First-principles data

r2SCAN+rVV10//rev-vdW-DF2 gives cyclo[CCHCH2CH(O)CHCH]_ads → cyclo[CCHCHCH(O)CHCH]_ads + H_ads at the ruthenium (10-15) surface (remark: the same calculation in rev-vdW-DF2 missed its lab check) an E_a from the adsorbed reactant of 0.56 eV.
optB88-vdW//rev-vdW-DF2 predicts that the reaction CHOH* → CH* + OH* on Mo(111) (remark: the same calculation in rev-vdW-DF2 missed its lab check) has an E_a from the adsorbed reactant of 0.20 eV.